Ga2AsSb (space group P3m1), +2.4% uniaxial strain along [11-20], other dimensions held / HISS / calculated minimum direct energy gap: 0.378 eV / strain energy per atom: 6.052 meV per atom / stress along the uniaxial loading direction (positive for tension): 3.046 GPa; vs measured: unstrained GaAs0.5Sb0.5 (alloy, F-43m): band gap = 0.81 eV
Ag2 Sn1 Te3 (space group No. 36) / HSE06 / calculated minimum direct energy gap: 0.622 eV
Cu1 K4 O2 Rb1 Te1 (space group No. 123), constrained to the RbK4CuO2Se lattice / vdW-DF-cx / calculated minimum direct energy gap: 1.247 eV
SbAlO3 (space group Pm-3m) / evGW@r2SCAN / calculated minimum direct energy gap: 1.682 eV
CdHgSeTe (space group R3m) / PBE0 / calculated minimum direct energy gap: 0.949 eV
Mg2Bi3As (space group C2) / HSEsol+SOC / calculated minimum direct energy gap: 0.241 eV
Cs1 Nb1 Rb2 Se3 Te1 (space group No. 8), uniaxial [010] strain of +2% / AM05 / calculated minimum direct energy gap: 1.845 eV
Ge1 Na1 P1 (space group No. 160) / r²SCAN / calculated minimum direct energy gap: 1.917 eV